Calculated properties

- initially bare 4H-SiC(11-20), after adsorbing 7.5 Br per nm², 1.07 nm² cell: HSE06//r2SCAN+rVV10 (remark: r2SCAN+rVV10 missed its lab check on level shifts) Ev of the slab's upper half relative to E_vac -6.81 eV, LUMO level of the upper half of the slab relative to vacuum -4.71 eV
- HCOOH* → CHOH* + O* on Ru(0001) at a DMBD precoverage of 1.3 nm⁻², 1.59 nm² cell, dmbd: 2,3-dimethylbutadiene: harmonic transition-state theory on RPBE//rev-vdW-DF2 (remark: an adsorbed state may be short-lived) lg(k_rev/s⁻¹) at 300 °C, site-normalised, unit coverages 3.3
- bare CoSi2(111), ending in a Si-Co-Si trilayer, ordered monolayer of the phosphonic acid C8H19O3P (R-PO(OH)2 → RPO3H* + ½ H2, R = octyl): optB88-vdW on rev-vdW-DF2 geometries (remark: not checked against measurements; a small difference, which magnifies errors; at one density or more, a packing that reacted further is lower, so the layer may not last; at one density or more, a proton has passed between the heads, so the equation gives their average form; at one density or more, includes a rearrangement of the surface) differential reaction energy per molecule from 3.28 to 4.10 molecules/nm² (negative = favorable) -3.2 eV
- N substituting for O near the interface of Al2O3 on Al0.25Ga0.75N(0001), amorphous Al2O3 on Al0.25Ga0.75N(000-1) (N face), interface no. 2, 2.9 Å from the interface into the Al2O3, site with 3 Al nearest neighbours: HISS (remark: one site in one model; its depth differs with its charge; the same calculation in HSE06 missed its lab check) effective correlation energy U for defect charge q = 0 1.95 eV
- InAlP2 (space group P-4m2), Pb on Al's site: G₀W₀@r2SCAN + r2SCAN relaxation energies (remark: spin-orbit coupling matters here, and is left out; not converged with the cell's size; not checked against measurements) (0/+) CTL above the VBM 1.48 eV, (−/0) CTL above the VBM 1.87 eV
- non-crystalline In–Ga–Zn oxide with [In]:[Ga]:[Zn] = 3:1:1, In atom (bonded to 5 O; 2.79 Å from the defect) at interstitial H (charge -1; as a hydroxyl; nearest metals In at 2.7 Å, In at 2.7 Å, In at 2.7 Å, In at 2.8 Å and Ga at 3.1 Å): DFT (r2SCAN) (remark: not checked against measurements; a learned potential made the glass; metals trap two of the electrons, and in HSE06 such forms are almost never as stable as charge +1; includes a lasting rearrangement of the glass; without the cell's charged background, about 0.2 eV higher per unit of positive charge; with the core hole its sign may differ) initial-state In 1s binding energy relative to the average for indium in the defect-free film 0.24 eV, ΔEB(In 1s, initial state) with respect to the same site in the defect-free cell 0.23 eV
- monoclinic ZrO2 (space group P21/c), C-Nb pair (C_O–Nb_Zr), charge 0, spin 1/2, on the O site with 4 Zr at a mean 2.21 Å, about C1 symmetry, nucleus: Nb with 6 O at 1.94 to 2.33 Å and 1 C at 2.01 Å, part of the defect, 2.01 Å from the atom with the most spin: hybrid DFT (HSE06) (remark: transition-metal guests' couplings missed their lab check; this charge is never the stable one) ⁹³Nb isotropic hyperfine coupling constant -35.4 MHz, axial part (A∥ − A_iso)/2 of the niobium-93 hyperfine tensor 5.17 MHz
- interstitial H in a stack of monoclinic HfO2(010) between TiN(001) electrodes with 3.7 more O per nm², 5.6 Å from the electrode's outer plane at interface 1, in the monoclinic HfO2, 9.4×10¹³ per cm²: DFT (r2SCAN) (remark: one site in one model; the charge is unsure) q at EF of the electrode 1 e
- reaction Al(N(CH3)2)(iPr-amd)* → Al(N(CH3)2)* + iPr-amd* on Al-terminated NiAl(100), iPr-amd: N,N'-diisopropylacetamidinate: harmonic transition-state theory on rev-vdW-DF2 (remark: this method missed its lab check on barriers) lg(k_fwd/s⁻¹) at 200 °C 7.6, lg(k_fwd/s⁻¹) at 300 °C 8.6, lg(k_fwd/s⁻¹) at 400 °C 9.3, lg(k_rev/s⁻¹) at 300 °C, site-normalised, unit coverages 3.3
- amorphous InGaZnO4 surface model (OH coverage = 6.9 nm⁻²), band of the O-H stretch of weakly hydrogen-bonded OH bonded to two Zn (one mode per cell) at the reacting site before the step O-HfCl3* + H2O → O-HfCl2(OH)* + HCl (earlier: HfCl4 binds at O-H and loses Cl as HCl), 1.2 nm² surface cell: rev-vdW-DF2 (remark: not checked against measurements; one small patch, and a learned potential made the glass; other bonds also changed, which the equation doesn't show) infrared intensity I⊥ (per cell, field perpendicular to the surface plane) 21 km/mol
- amorphous In-Ga-Zn oxide (In:Ga:Zn = 1:4:1), O atom (bonded to 1 In and 2 Ga; 2.61 Å from the defect) at an O vacancy holding two H (charge +2; as one H on metal and a hydroxyl; the missing O was bonded to 2 Ga and 1 Zn; nearest metals Ga at 1.9 Å, Ga at 2.2 Å, Zn at 2.6 Å, Ga at 3.0 Å and Ga at 3.6 Å): DFT (r2SCAN) (remark: such values missed their lab check; a learned potential made the glass) electric quadrupole coupling constant C_Q of the O-17 nucleus 5.18 MHz, asymmetry parameter η of the electric field gradient tensor 0.52
- H at the fcc Cu Σ27(115)[1-10] symmetric tilt grain boundary, 1.00 nm² per solute atom: DFT (PBEsol) (remark: only its sign in r2SCAN was checked against measurements) Rice-Wang ΔW_sep per solute, most favorable free-surface site on either side of the fracture (< 0 embrittling) -0.56 eV